near-interfacial V_O defect with one N atom added, a-HfO2 on a-In3GaZn2O8, 0.0 Å into the amorphous HfO2 from interface 2 / TASK (remark: one site in one model; shallow levels aren't counted; includes a wider rearrangement of the stack) / q(EF = E_VBM), a-In3GaZn2O8: 4 e / stable defect charge for the Fermi level at the bottom of the conduction band of amorphous In3GaZn2O8: -1 e
near-interfacial V_O defect with one H atom added, a-Al2O3 on a-In3GaZn2O8, 5.2 Å into the amorphous Al2O3 from interface 1 / TASK (remark: one site in one model; shallow levels aren't counted; the passivant doesn't stay bonded at the defect; includes a wider rearrangement of the stack) / q(EF = E_VBM), a-In3GaZn2O8: 3 e / stable defect charge for the Fermi level at the bottom of the conduction band of amorphous In3GaZn2O8: 1 e